Simulation summary

TiSi2 in Fddd, Mo on Ti's site, rich limits set by the pure elements or spontaneous vacancies, ignoring other compounds
functional: RPBE on r²SCAN geometries
remark: not checked against measurements
Mo impurity formation energy in the Ti-rich limit, referenced to bulk Mo: 0.12 eV
Mo impurity formation energy in the Si-rich limit, referenced to bulk Mo: -1.43 eV

TiSi in Pnma, orthorhombic, boron in an interstitial position, B in its ground-state site, adjacent to 2 Si and 4 Ti, alpha-rhombohedral boron as the reference state
functional: PBEsol on rescaled r²SCAN geometries
remark: not checked against measurements
solution energy E$_{sol}$ excluding zero-point energy: 1.30 eV